First-principles data

- tetragonal Ta3Ru2 [#123], (100) biaxial strain, ε = -0.5%: DFT-PBE mean density of states in a window of roughly ±0.2 eV centred on EF 0.937 states/eV per atom
- trigonal AuSbPI [#156]: PBE+D3(BJ) mean density of states in a window of roughly ±0.2 eV centred on EF 0.523 states/eV per atom
- orthorhombic AuGa3 [#38], +4.5% (001) biaxial strain, out-of-plane dimension fixed: DFT-PBEsol mean density of states in a window of roughly ±0.2 eV centred on EF 0.401 states/eV per atom, average of the two in-plane principal stresses (tension taken as positive) 4.611 GPa
- rhombohedral ZrMoN2 [#166], (0001) biaxial strain, ε = +0.75%: WC mean density of states in a window of roughly ±0.2 eV centred on EF 0.554 states/eV per atom
- tetragonal InAuSb2 [#115]: DFT-PBEsol mean density of states in a window of roughly ±0.2 eV centred on EF 0.489 states/eV per atom, mean magnitude of the group velocity on the Fermi surface 6.920 10⁵ m/s, Hill-averaged shear modulus GH 6.31 GPa, Young's modulus (Voigt–Reuss–Hill average) 18.19 GPa, stiffness matrix element C11 70.15 GPa, stiffness matrix element C12 37.68 GPa
- trigonal MgTl2C2 [#164]: revPBE mean density of states in a window of roughly ±0.2 eV centred on EF 0.399 states/eV per atom
- FePt2 [I4/mmm], on the lattice of FeNi2: DFT-PBEsol mean density of states in a window of roughly ±0.2 eV centred on EF 1.141 states/eV per atom, mean magnitude of the group velocity on the Fermi surface 4.388 10⁵ m/s, DOS spin polarization near EF 29.43 %, highest spin magnetic moment among all atomic sites 1.590 μB
- MnCoNi6 [R-3m]: DFT (LDA) mean density of states in a window of roughly ±0.2 eV centred on EF 1.464 states/eV per atom, DOS spin polarization near EF -27.40 %, highest spin magnetic moment among all atomic sites 2.846 μB
- Zr2Ta3 [R-3m]: DFT-PBEsol mean density of states in a window of roughly ±0.2 eV centred on EF 1.640 states/eV per atom
- orthorhombic Mo4IrPt3 [#25]: DFT (LDA) mean density of states in a window of roughly ±0.2 eV centred on EF 0.606 states/eV per atom
- hexagonal HfMoN2 [#187]: r²SCAN+SOC mean density of states in a window of roughly ±0.2 eV centred on EF 0.582 states/eV per atom, mean magnitude of the group velocity on the Fermi surface 2.721 10⁵ m/s
- Cr3NbN4 [P4/mmm]: r²SCAN+rVV10 mean density of states in a window of roughly ±0.2 eV centred on EF 0.243 states/eV per atom, DOS spin polarization near EF -2.79 %, highest spin magnetic moment among all atomic sites 2.867 μB
- tetragonal ordered Ga1.5Al0.5NAs [#115]: DFT-PBEsol (remark: doubtful) mean density of states in a window of roughly ±0.2 eV centred on EF 0.012 states/eV per atom
- tetragonal TaVSe5 [#107]: DFT-PBEsol mean density of states in a window of roughly ±0.2 eV centred on EF 0.671 states/eV per atom
- CuAu-type NiPt: AM05 mean density of states in a window of roughly ±0.2 eV centred on EF 1.696 states/eV per atom, mean magnitude of the group velocity on the Fermi surface 3.037 10⁵ m/s, DOS spin polarization near EF -38.14 %, energy relative to the CuPt-type phase -44.75 meV atom⁻¹
- ScTa2Fe [P4/mmm]: DFT-PBE mean density of states in a window of roughly ±0.2 eV centred on EF 0.917 states/eV per atom, mean magnitude of the group velocity on the Fermi surface 3.283 10⁵ m/s, DOS spin polarization near EF 0.04 %, highest spin magnetic moment among all atomic sites 0.946 μB
- VWSSe3 [P3m1]: optB86b-vdW mean density of states in a window of roughly ±0.2 eV centred on EF 0.267 states/eV per atom, DOS spin polarization near EF -19.94 %, highest spin magnetic moment among all atomic sites 0.795 μB
- tetragonal Ni3Al5 [#123], (001) biaxial strain, ε = +2%: DFT (LDA) (remark: doubtful: the k-mesh, or the interpolation on it, may be too coarse) mean density of states in a window of roughly ±0.2 eV centred on EF 0.292 states/eV per atom
- trigonal ordered TiS1.5Te0.5 [#156]: PBE+D3(BJ) mean density of states in a window of roughly ±0.2 eV centred on EF 0.639 states/eV per atom
- Ru3NiGeSi3 [Pm]: DFT-PBEsol mean density of states in a window of roughly ±0.2 eV centred on EF 0.390 states/eV per atom
- MnP-type WP [Pnma], +2.25% biaxial strain in the (001) plane: DFT-PBEsol mean density of states in a window of roughly ±0.2 eV centred on EF 0.457 states/eV per atom
- ReSSe, sheet: DFT-PBE mean density of states in a window of roughly ±0.2 eV centred on EF 0.529 states/eV per atom
- ErNbMo4 [F-43m], -2% uniaxial strain along [110]: DFT-PBEsol mean density of states in a window of roughly ±0.2 eV centred on EF 1.294 states/eV per atom, DOS spin polarization near EF -55.62 %, highest spin magnetic moment among all atomic sites 2.684 μB, E_strain 3.660 meV atom⁻¹, longitudinal stress in uniaxial tension (+) or compression (−) -3.257 GPa
- trigonal ordered Hf1.5Ti0.5AlC [#156], (10-10) biaxial strain, ε = +0.75%: DFT-r2SCAN mean density of states in a window of roughly ±0.2 eV centred on EF 0.302 states/eV per atom, E_strain 1.844 meV atom⁻¹, average of the two in-plane principal stresses (tension taken as positive) 2.446 GPa
- B20 manganese monosilicide, -0.8% [111] uniaxial strain: DFT (LDA) (remark: doubtful) mean density of states in a window of roughly ±0.2 eV centred on EF 0.960 states/eV per atom
- C15 CaAl2 [#227], +3% (001) biaxial strain, out-of-plane dimension fixed: WC mean density of states in a window of roughly ±0.2 eV centred on EF 0.470 states/eV per atom
- monoclinic PtSbSe3 [#12], lattice parameters set to PtSbTe3 values: rev-vdW-DF2 (remark: doubtful) mean density of states in a window of roughly ±0.2 eV centred on EF 0.226 states/eV per atom
- orthorhombic Ca2Ru2N3F3 [#42], lattice parameters set to Sr2Ru2N3F3 values: DFT-PBE mean density of states in a window of roughly ±0.2 eV centred on EF 0.186 states/eV per atom
- rhombohedral Ga4AlP2Bi3 [#160]: DFT (LDA) mean density of states in a window of roughly ±0.2 eV centred on EF 0.139 states/eV per atom
- Sr [Im-3m]: PW91+SOC mean density of states in a window of roughly ±0.2 eV centred on EF 1.120 states/eV per atom, mean magnitude of the group velocity on the Fermi surface 2.853 10⁵ m/s
- cubic LiIrAl2 [#225], lattice parameters set to LiIrGa2 values: r²SCAN+SOC mean density of states in a window of roughly ±0.2 eV centred on EF 0.378 states/eV per atom, mean magnitude of the group velocity on the Fermi surface 7.475 10⁵ m/s
- orthorhombic TaVO4 [#65], lattice parameters set to TaNbO4 values: DFT-r2SCAN mean density of states in a window of roughly ±0.2 eV centred on EF 0.302 states/eV per atom, DOS spin polarization near EF 80.75 %, highest spin magnetic moment among all atomic sites 1.462 μB